Calculated properties

the gas-phase reaction CH3C(CH2)OH → CH2C(CH2)OH + H
functional: a collision-limit estimate on ωB97M-V//PBE0-D3(BJ) with Lindemann falloff
remark: not checked against measurements
log10 of an upper bound on the rate constant in s⁻¹ (300 °C, in 100 Pa of N2): -17.6